We ran DFT-PBEsol on Mg segregated at the Σ7 (321)[-111] symmetric tilt grain boundary in fcc Ir (one impurity atom per 0.83 nm²) (remark: the same calculation in r2SCAN missed its lab check) and found that its impurity segregation energy from substitutional solution in bulk iridium, energetically most favourable site (negative if bound) is -0.19 eV.